Computed values

ordered In0.75Ga0.25As0.5Sb0.5 in Pmm2, +3% biaxial strain in the (001) plane; PET-OMat-S (machine-learned potential); volume: 32.2 Å³/atom
VPt2Se6 in P-3m1; r2SCAN+D3(BJ); net magnetic moment: 0.14 μB/atom
double perovskite Ba2CdWO6; DFT-PBEsol; volume: 14.5 Å³/atom
Pt5Cu in Cmmm, on the lattice of Pt5Au; DFT-r2SCAN; mean distance to the nearest neighbour: 2.765 Å; mean distance from the Cu site to its 12 nearest neighbours: 2.789 Å
alpha-NiS in P63/mmc; DFT-PBEsol; density of states within about 0.2 eV of the Fermi level: 0.626 states/eV per atom
La4PSe3 in I4/mmm; DFT-PBEsol; volume: 27.1 Å³/atom
CaHF in F-43m; DSH; onset of strong absorption (10 per μm): 8.480 eV; reflectance at 589 nm: 4.458 %; refractive index at 589 nm: 1.535; extinction coefficient at 589 nm: 0.000; refractive index at 193 nm: 1.687; extinction coefficient at 193 nm: 0.000
Ge6SnSSe6 in R3m; DFT-r2SCAN; shear modulus (Hill average): 19.59 GPa; Young's modulus (Hill average): 48.39 GPa; elastic constant C11: 91.48 GPa; elastic constant C12: 27.56 GPa; elastic constant C13: 23.19 GPa